Crystal & Space group & Theory & Volume [Å³/atom] \\
\hline
hexagonal Cu3Ta4 & #191 & DFT-LDA & 14.5 \\
hexagonal YFrO2 & #194 & GGA-PBEsol & 18.6 \\